We ran LAK on r2SCAN geometries on a Ga atom (bonded to 4 O; 2.55 Å from the defect) at interstitial H (charge -1; as H on metal; nearest metals Ga at 1.6 Å, Ga at 1.8 Å, Ga at 2.6 Å, Zn at 2.7 Å and Zn at 3.4 Å) in low-density amorphous InGaZnO4 (5.24 g/cm³) (remark: such values missed their lab check; a learned potential made the glass; usually not the lowest form at this charge; the sign means little, as η is near 1) and found that its quadrupole coupling C_Q of ⁷¹Ga is 6.2 MHz.